Formula, Symmetry, experiment, Functional, Bulk modulus K [GPa]
Al3Co2Ti, P-3m1, -, MACE-MPA-0 (machine-learned potential), 108
CdS2Zn, P3m1, -, vdW-DF-cx, 68
N3Sc2Y, P-3m1, -, SevenNet-l3i5 (machine-learned potential), 175
I3Sb, P-31m, -, PET-OMAD-S+D3(BJ) (machine-learned potential), 18
GeMoSi3V, Amm2, -, PET-OMat-S (machine-learned potential), 172
GeSi9W5, Fmm2, -, PET-MAD-S 1.6 (machine-learned potential), 199
Cu3Se4Ta, P-43m, -, DFT-PBEsol, 39
Ag2Li4SnZn, R3m, -, MACE-MPA-0 (machine-learned potential), 41
Al2B6Mn, R-3m, -, MACE-MPA-0 (machine-learned potential), 249
BiLi2NbO6, R-3, -, MACE-MPA-0+D3(BJ) (machine-learned potential), 127
zinc-blende CHf, -, CHf (Fm-3m): bulk modulus = 241 GPa (298 K), DFT (LDA), 173
HfS2, Fd-3m, HfS2 (P-3m1): bulk modulus = 31.9 GPa, PET-MAD-S 1.6 (machine-learned potential), 47